DFT results

compound; symmetry; case; theory; result
Hg2SiP2S; I-4m2; (110) surface; r²SCAN; ionization energy 5.3 eV
Sn4O7; P4_2/m; gap: G0W0, wavelength: 589, thickness: 500; r2SCAN with independent particles and G0W0's gap, at long wavelengths; "index of refraction n(λ → ∞) at the independent-particle level 2.11; static birefringence Δn (IPA) 0.191"
Ba2AuP; I4_1/amd; -; r2SCAN+rVV10; "r2SCAN-BTE κl ∥ a at 300 K 1.93 W/mK; κ_lat,b (300 K, BTE, r2SCAN) 1.93 W/mK; κph ∥ c (300 K, BTE, r2SCAN) 0.95 W/mK; MFP below which phonons contribute 50% of κ_lat at 300 K (r²SCAN, BTE) 10.5 nm; lattice contribution to the thermal conductivity at 300 K (directional average, single isotope per element, r2SCAN + BTE) 1.61 W/mK; 4-phonon to total scattering rate ratio for heat-carrying modes (phonon BTE, r2SCAN, 300 K) 16.6 %"
CdZnAs4; P41; temperature: 900, bands: hse06, carriers: holes, doping: 19; phonons at Γ and the response to a field (r2SCAN+rVV10); "static dielectric constant used in AMSET 12.2; effective polar optical phonon energy ħω_po 20 meV"